DFT results

r²SCAN+rVV10 run on short-circuited Rh/o-Hf0.5Zr0.5O2/Rh heterostructure (polar Pca2_1 phase, all layers (111)-oriented), 6 cation planes thick, ordered alloy, fcc Rh strained to fit the film, abrupt single-domain model, polarization counted from cubic fluorite, polarized from bottom to top, with one O vacancy just above cation plane 4 from the bottom (by its place in the cubic fluorite), on a site that is threefold in the bulk, one per 45 Å², neutral cell, planes counted from the interface that the polarization points away from (remark: not checked against measurements; the defect may be spread over several sites) finished: local cation–anion polar displacement normal to the interface at cation plane 1 = -0.11 Å, local cation–anion polar displacement normal to the interface at cation plane 2 = -0.08 Å, local cation–anion polar displacement normal to the interface at cation plane 3 = -0.05 Å, local cation–anion polar displacement normal to the interface at cation plane 4 = 0.09 Å, local cation–anion polar displacement normal to the interface at cation plane 5 = 0.21 Å, local cation–anion polar displacement normal to the interface at cation plane 6 = 0.30 Å